DFT results

PET-OMat-S (machine-learned potential) run on SrCa3Au4P4 (C2/m) finished: E_form = -0.90 eV/atom
DFT-PBEsol run on tetragonal Co1 Ir1 Si2 Y1 (I-4m2) finished: E_form = -1.01 eV/atom
DFT-HSE06 run on orthorhombic N2 Nb2 Ti1 V1 (Imm2) finished: E_form = -1.00 eV/atom
DFT-PBEsol run on orthorhombic Br1 F1 O1 Pb2 (Cmme) finished: E_form = -1.55 eV/atom
RPA@r2SCAN run on cubic In1 Ti3 (Pm-3m) finished: E_form = -0.15 eV/atom
rev-vdW-DF2 run on orthorhombic Ge4 Lu1 Nb1 (Amm2) (remark: doubtful: it includes the strain energy of another functional's geometry) finished: E_form = -0.43 eV/atom
r2SCAN+SOC run on tetragonal Ir1 Pd1 Ta6 (I4/mmm) finished: E_form = -0.26 eV/atom
r2SCAN+rVV10 run on tetragonal Mg5 S4 Se1 (I4/mmm) finished: E_form = -1.69 eV/atom
DFT-PBEsol run on tetragonal K2 Sn1 Sr1 Te4 (I-42m) finished: E_form = -0.91 eV/atom
DFT-HSE06 run on Hf6NiPt (Pm-3) finished: E_form = -0.23 eV/atom
DFT-r2SCAN run on monoclinic Co3 Fe1 Pt2 (P2/m) finished: E_form = -0.13 eV/atom
DFT (LDA) run on triclinic Ga3 In1 S2 Te4 (P1) (remark: doubtful: it includes the strain energy of another functional's geometry) finished: E_form = -0.37 eV/atom